Within GGA-PBEsol, AlAg2Lu3 (space group P-3m1) is found to have a resistivity–mean free path product in the basal plane of 14.13 10⁻¹⁶ Ω m², an out-of-plane (c-axis) ρλ product of 21.92 10⁻¹⁶ Ω m², a Poisson's ratio (Voigt–Reuss–Hill average) of 0.333, a longitudinal wave velocity of the polycrystalline aggregate of 3.514 km s⁻¹, a polycrystalline transverse sound velocity of 1.759 km s⁻¹ and a ΘD (elastic) of 211.3 K.
TlAgSe (space group Pnma) was studied in GGA-PBEsol, where its bulk modulus B0 equals 54 GPa.
Within r2SCAN meta-GGA, RhPt3 (space group Pm-3m) is found to have a density ρ of 19.18 g cm⁻³, an average nearest-neighbor distance ⟨dNN⟩ of 2.762 Å, an a of 3.906 Å and a ⟨dNN⟩ (Rh site, 12-fold coordination) of 2.762 Å.
Within QSGW, B2PN (space group R3m) is found to have a calculated smallest valence-to-conduction band gap at the same k-point of 2.740 eV.
AlGa3SbAs3 (space group P3m1) was studied in GFN1-xTB (tight binding), where its GH equals 25.98 GPa, its Young's modulus (Voigt–Reuss–Hill average) equals 67.76 GPa, its C11 equals 95.04 GPa, its C12 equals 42.48 GPa, its C13 equals 31.13 GPa and its C33 equals 119.3 GPa.
Within GGA-PBEsol, BiHgRbBr3Cl3 (space group P1) is found to have a GH of 3.63 GPa, a Young's modulus (Voigt–Reuss–Hill average) of 9.67 GPa, a highest phonon frequency at q = 0 for the cell used in the calculation of 231.6 cm⁻¹, an alloy formation enthalpy from the P312 parent compounds RbHgBiBr6 and RbHgBiCl6 of -2.320 meV per atom, a Poisson's ratio (Voigt–Reuss–Hill average) of 0.330 and a longitudinal wave velocity of the polycrystalline aggregate of 1.819 km s⁻¹.
ordered Mg0.5Hg0.5Te (space group Pmn2_1) was studied in r2SCAN meta-GGA, where its mean atomic volume equals 34.6 Å3/atom.
Within DFT-LDA, NbInNa2O4 (space group I-42m) (remark: doubtful: it includes the strain energy of another functional's geometry) is found to have an enthalpy of formation of -2.09 eV/atom.
InTaO4 (space group Cmmm) was studied in MACE-MPA-0 (machine-learned potential), where its enthalpy of formation equals -2.48 eV/atom.
Within HSE06 hybrid DFT, MgBeSi2P4 (space group I-4) is found to have an average electron effective mass of 0.36 mₑ.
Within PET-MAD-S 1.6 (machine-learned potential), Cu2Zr2GeSiAs2 (space group P-4m2) is found to have a C44 of 65.21 GPa, a Poisson's ratio (Voigt–Reuss–Hill average) of 0.246, a longitudinal wave velocity of the polycrystalline aggregate of 5.265 km s⁻¹, a polycrystalline transverse sound velocity of 3.056 km s⁻¹ and a ΘD (elastic) of 396.9 K.
Hg2Zn3BeS5Se (space group Cm) was studied in GGA-PBEsol, where its mean atomic volume equals 20.6 Å3/atom.